## MoCl4 adsorbed on Mo(110) precovered with 3.6 C2H5 per nm², 1.12 nm² cell
rev-vdW-DF2 results
remark: it may split as it lands
shortest adsorbate-surface Mo-Mo bond length: 2.56 angstrom
d(Cl_ads–Mo_surf), shortest: 2.53 angstrom
longest molybdenum-chlorine bond length in the adsorbate: 2.58 angstrom

## MoO(OH)Cl* on the Mo/N-terminated β-Mo2N(001) surface
rev-vdW-DF2 results
shortest adsorbate-surface Mo-Mo bond length: 2.57 angstrom
d(Cl_ads–Mo_surf), shortest: 2.49 angstrom
d(O_ads–Mo_surf), shortest: 2.02 angstrom
Mo–Cl bond distance in the adsorbate: 2.79 angstrom
longest molybdenum-oxygen bond length in the adsorbate: 2.06 angstrom
O–H bond distance in the adsorbate: 0.98 angstrom